First-principles data

According to r2SCAN+SOC, Hf2ZnC (P6_3/mmc, No. 194) (remark: doubtful: it includes the strain energy of another functional's geometry) has an enthalpy of formation of -0.64 eV per atom.

At the r2SCAN meta-GGA level, TiAgAl5 (P4/mmm, No. 123) shows an enthalpy of formation of -0.13 eV per atom.

At the mBEEF level, ZrSiC2 (Pmn2_1, No. 31) (remark: doubtful: it includes the strain energy of another functional's geometry) shows an enthalpy of formation of -0.25 eV per atom.

According to MS2, NbRuC (P3m1, No. 156) (remark: doubtful: it includes the strain energy of another functional's geometry) has an enthalpy of formation of -0.03 eV per atom.

According to r2SCAN+SOC, Mg2La2Ag3AuAl2 (C2, No. 5) has an enthalpy of formation of -0.41 eV per atom.

According to r2SCAN meta-GGA, Rb2NaInF6 (Fm-3m) has an enthalpy of formation of -3.02 eV per atom.

At the DFT (PBEsol) level, Zr5NbC2N4 (P-6m2) shows an enthalpy of formation of -1.41 eV per atom.

At the MS2 level, Ti2AlC (R-3m) shows an enthalpy of formation of -0.71 eV per atom.

At the DFT (PBEsol) level, CdHg2Zn3Se6 (P3m1, No. 156) shows an enthalpy of formation of -0.47 eV per atom.

According to DFT (PBEsol), TlSnBr3 (R3c, No. 161) has an enthalpy of formation of -0.90 eV per atom.

According to DFT-LDA, CsKRb2Mg4Bi4 (I4mm, No. 107) has an enthalpy of formation of -0.59 eV per atom.

According to rVV10, NbTe2Cl2 (C2/m, No. 12) has an enthalpy of formation of -0.81 eV per atom.

According to r2SCAN+D3(BJ)-ATM, Al5N4 (R-3m, No. 166) has an enthalpy of formation of -1.21 eV per atom.

According to DFT-LDA, Ba2Cu2HfSe3S2 (C2/m) (remark: doubtful: it includes the strain energy of another functional's geometry) has an enthalpy of formation of -1.41 eV per atom.

According to r2SCAN meta-GGA, V3NbRu2 (P4/mmm, No. 123) has an enthalpy of formation of -0.24 eV per atom.

At the r2SCAN meta-GGA level, RbNbSe3 (Cmc2_1, No. 36) shows an enthalpy of formation of -1.14 eV per atom.

At the r2SCAN meta-GGA level, Sc4P3N (Pm-3m, No. 221) shows an enthalpy of formation of -1.55 eV per atom.

At the HSE06 hybrid DFT level, TaNb3Mo3Al (R3, No. 146) (remark: doubtful: it includes the strain energy of another functional's geometry) shows an enthalpy of formation of -0.14 eV per atom.

At the DFT-LDA level, ordered Ba0.5Sr1.5Zn (P4mm, No. 99) shows an enthalpy of formation of -0.12 eV per atom.

At the r2SCAN+D3(BJ) level, Na2Ga2SSe3 (R3m, No. 160) shows an enthalpy of formation of -0.20 eV per atom.

According to MACE-MPA-0 (machine-learned potential), Zn2SnSiAs2P2 (P1, No. 1) has an enthalpy of formation of -0.23 eV per atom.

According to PET-OMat-S (machine-learned potential), PtPdNi4 (F-43m) has an enthalpy of formation of 0.03 eV per atom.

At the vdW-DF2 level, orthorhombic Cu2GeSe3 shows an enthalpy of formation of -0.27 eV per atom. Measurements on it find a formation enthalpy of -173.9 kJ/mol (298 K, EMF).

At the r2SCAN meta-GGA level, BaMgPdCd (R3m, No. 160) shows an enthalpy of formation of -0.45 eV per atom.